When LaCo$_4$B$_4$ [P4$_2$/n] is calculated with r²SCAN, the bulk modulus B is 210 GPa. When Rb3BaSbTe [P-6m2] (element: Ba) is calculated with r²SCAN+rVV10, the lowest phonon frequency ω$_{min}$ across Γ (acoustic modes excluded) and the cell-doubling q-points in vdW-inclusive r2SCAN is 14 1/cm. When MgCuAl [F-43m] is calculated with GGA-PBEsol, the crystallographic density D$_x$ is 3.62 g cm⁻³ and the DOS at the Fermi level is 0.41 per eV per atom. We ran r²SCAN on Li$_7$NiMo$_2$O$_{10}$ [P$\bar{1}$] and found that its crystallographic density D$_x$ is 4.32 g cm⁻³, its formation energy ΔE$_{cp}$ relative to the most competing phases is 32 meV/atom and its cohesive energy (E$_{coh}$) is 4.91 eV/atom. We ran GGA-PBEsol on Au4SnSb3 [Imm2] and found that its ratio of the largest to the smallest principal resistivity is 1.14, its e-ph-limited resistivity at 300 K, minimised over current direction is 23.03 uOhm cm, its resistivity of a square wire of width 8 nm at 300 K is 39.1 uOhm cm, its Drude scattering time τ at 300 K is 6.2 fs, its plasma frequency (PBEsol) is 5.72 eV and its Ziman resistivity ρ$_e$-ph at T = 77 K is 5.46 uOhm cm. We ran r²SCAN on BaIr$_2$AsP [P3$_1$] and found that its net spin moment is 0.00 μ_B/atom. When NaLi$_2$VO$_4$ [I$\bar{4}$2m] is calculated with r²SCAN, the crystallographic density D$_x$ is 2.80 g cm⁻³, the formation energy ΔE$_{cp}$ relative to the most competing phases is 12 meV/atom and the cohesive energy (E$_{coh}$) is 5.01 eV/atom. As measured, CdSiAs2 (I-42d) has an electronic permittivity of 11.6 (in the basal plane). We ran r²SCAN on chalcopyrite CdSiAs2 [I-42d] and found that its clamped-ion permittivity ε$_∞$ computed with the r2SCAN functional is 11.44. We ran r²SCAN on potassium hexahydro-closo-hexaborate [Fm$\bar{3}$m] and found that its dS/dΩ of the strongest Raman line within 1800–2800 cm⁻¹ is 129.6 10⁻⁹ per cm and steradian. We ran the Bethe-Salpeter equation (on r²SCAN's bands) on thortveitite-type magnesium pyroarsenate [C2/m] and found that its total oscillator strength of the first bright excitonic transition is 1.28 per nm³, its polarization-maximized oscillator strength of the lowest bright excitonic transition is 3.8 per nm³, its E$_b$^BSE (lowest singlet exciton) is 0.747 eV, its first bright exciton energy above S$_1$ is 0.000 meV and its energy difference ΔE between the first non-dark singlet state and the lowest singlet state is 0.000 meV. We ran r²SCAN on KSeO2Cl [P21/m] and found that its atomic volume is 22.4 Å3/atom. When Ba$_4$PdTe$_3$ [Im$\bar{3}$m] is calculated with r²SCAN, the electronic dielectric constant is 11.26. Measurements on Ca2Si (Pnma) find a band gap of 0.9 eV (298 K, from conductivity slope or optical absorption edge, not stated which). When antifluorite dicalcium silicide is calculated with DD-r²SCANH, the calculated VBM–CBM gap is 1.19 eV. We ran r²SCAN on CsV$_3$O$_6$(SeO$_3$)$_2$ [P6$_3$] and found that its formation energy per atom is -1.96 eV/atom. When Mg$_2$RuH$_4$ [Cmcm] is calculated with r²SCAN+rVV10, the net spin moment is 0.00 μ_B/atom. We ran r²SCAN+rVV10 on zircon-type ScAsO4 [I41/amd] and found that its net spin moment is 0.00 μ_B/atom. We ran isotropic Eliashberg theory in PBEsol on SrPdP [P-6m2] and found that its superconducting transition temperature from isotropic Eliashberg theory is 0.6 K. We ran r²SCAN+rVV10 on Rh$_3$Te$_4$ [Cmce] and found that its formation energy per atom is -0.36 eV/atom. When NbRhSb [Pnma] is calculated with r²SCAN, the crystallographic density D$_x$ is 9.88 g cm⁻³, the formation energy ΔE$_{cp}$ relative to the most competing phases is 221 meV/atom, the cohesive energy (E$_{coh}$) is 5.19 eV/atom and the DOS at the Fermi level is 0.37 per eV per atom. When LiCaCl3 [C2/m] (temperature: 300) is calculated with Boltzmann equation in PET-MAD, on a structure that the potential relaxed and DFT didn't, the relative weight of the Wigner coherence term in κ$_{lat}$ at 300 K (BTE with an ML interatomic potential) is 15 %, the MLIP-BTE ratio of four-phonon to total scattering for heat-conducting modes at T = 300 K is 23 % and the phonon mean free path at 50% cumulative lattice thermal conductivity at 300 K (BTE, machine-learning potential) is 6.0 nm. We ran r²SCAN+rVV10 on chalcopyrite lithium indium telluride and found that its net spin moment is 0.00 μ_B/atom. We ran r²SCAN+rVV10 on Pb$_3$Sb$_2$Te$_6$ [C2/m] and found that its crystallographic density D$_x$ is 7.04 g cm⁻³, its formation energy ΔE$_{cp}$ relative to the most competing phases is 25 meV/atom and its cohesive energy (E$_{coh}$) is 3.02 eV/atom. When Li$_4$H$_3$(OH) [R3m] is calculated with r²SCAN+rVV10, the net spin moment is 0.00 μ_B/atom. We ran r²SCAN on LiAsTe$_2$ [Cc] and found that its atomic volume is 27.9 Å3/atom. When Zn5I2O12 [R-3] is calculated with r²SCAN, quasi-harmonic to first order, the mean linear thermal expansion coefficient at 300 K from r2SCAN is 9.8 ×10⁻⁶ K⁻¹, the average linear thermal expansion coefficient from 300 to 1000 K calculated with r2SCAN is 11.2 ×10⁻⁶ K⁻¹, the Grüneisen γ (300 K, r²SCAN) is 1.32 and the (∂P/∂T)_V at 300 K (r2SCAN) is 3.89 MPa/K. We ran r²SCAN+rVV10 on CsAlS$_2$ [C2/c] and found that its low-frequency dielectric constant is 6.5. We ran r²SCAN on Li$_7$BaZn$_2$ [R3m] and found that its formation energy per atom is -0.03 eV/atom. When spinel MgAl$_2$Se$_4$ is calculated with G0W0 with spin-orbit coupling, the calculated VBM–CBM gap is 3.16 eV. We ran r²SCANh on NaIBr$_2$ [R$\bar{3}$m] and found that its net spin moment is 0.00 μ_B/atom. We ran phonons alone in r²SCAN, at 300 K on BaZnAl$_2$Si [I4mm] and found that its electron λ$_{mfp}$ (300 K, r2SCAN) is 7.8 nm. When SnBrF3 [P4/nmm] is calculated with rev-vdW-DF2, the atomic volume is 19.9 Å3/atom. When Ni$_3$Ga$_4$Al$_3$ [Im$\bar{3}$m] is calculated with a learned potential, quasi-harmonic to first order, on a structure that the potential relaxed and DFT didn't, the MLIP-predicted c-axis CTE at 300 K is 12.3 ×10⁻⁶ K⁻¹.